First-principles data

1. RbC (010) in Pnma, orthorhombic, 7.0 Å slab: HISS+SOC calculated energy band gap 3.5 eV
2. α-cristobalite SiO$_{2}$, Cd incorporated on the Si sublattice, 1/8 substitution: HSE (remark: doubtful: the cell isn't fully relaxed) substitution energy E$_{sub}$ 11.0 eV
3. V$_{2}$Mo (110) in I4/mmm, tetragonal, 6.4 Å slab: r²SCAN surface energy γ 2.8 J m⁻²
4. Mn$_{4}$Al$_{3}$Zn in I4/mmm, tetragonal: PBEsol+DMFT maximum long-time d-shell magnetic moment in the paramagnetic phase 2.696 μB, maximum equal-time d-shell moment 3.058 μB
5. Ni$_{3}$C in R-3c, rhombohedral, Be incorporated on the Ni sublattice, 1/24 substitution: GAM density of states N(E) averaged over approximately E$_{F}$ ± 0.4 eV 0.554 states/eV per atom
6. Rh2O3(II)-type Ga$_{2}$O$_{3}$ (100), 11.0 Å slab: HSE calculated energy band gap 4.0 eV; vs expt.: bulk Ga2O3 (β, C2/m): optical gap 4.7 eV (single crystal, (100) face, UV transmission)
7. Ca$_{5}$In$_{2}$ in C2/c, monoclinic, neutral In-site vacancy, In-rich environment, 28 atoms per supercell: GGA-PBEsol formation energy E$_{f}$ 2.1 eV
8. In2HfSiO7 in Cm: HSE unit-cell edge length a 6.589 Å, lattice constant b 8.839 Å, cell parameter along the c axis 5.234 Å, crystal density 6.094 g/cc, mean nearest-neighbour (NN) spacing 1.829 Å, conventional unit cell angle β 101.4 deg